DFT results

Task: estimate the r2SCAN+rVV10 result for the Mo(110)/wz-Al0.67Sc0.33N(0001)/Mo(110) heterostructure under short-circuit conditions (8 cation planes thick, ordered alloy with zigzag chains of the rarer cation, bcc Mo strained to fit the film, single domain, with 1/3 O added for each outermost cation at its top interface, polarized toward the top interface) (remark: not checked against measurements; an interface reacted; includes any change in the interface's reconstruction).
Answer: energy change from the stoichiometric interface (relative to O2 at 0 K, uncorrected) -4.62 eV per O added